According to r2SCAN, olivine Mg<sub>2</sub>GeO<sub>4</sub> has an E<sub>f</sub> of -2.5 eV per atom.
According to r2SCAN, HfTi<sub>2</sub>N (C2/m, No. 12) has an E<sub>f</sub> of -1.0 eV per atom.
At the r2SCAN level, CaCu<sub>4</sub>Al<sub>8</sub> (I4/mmm, No. 139) shows an E<sub>f</sub> of -0.3 eV per atom.
At the r2SCAN level, Pb2WO5 (C2/m) shows an E<sub>f</sub> of -1.9 eV per atom.